At the HSE06 level, an isolated sheet of Zn₂SSe (remark: doubtful) shows a VBM depth below vacuum of 5.25 eV.
At the PBEsol level, an isolated sheet of hafnium zirconium selenide (HfZrSe₄) (uniaxially strained in-plane by -1.2%, normal to a shortest lattice vector) shows a VBM depth below vacuum of 5.39 eV.
At the optB86b-vdW level, an isolated sheet of Sn₂PtS₂Se₄ shows a VBM depth below vacuum of 5.81 eV.
At the HSE06 level, a sheet of ZnBi2Te4 shows a VBM depth below vacuum of 5.35 eV.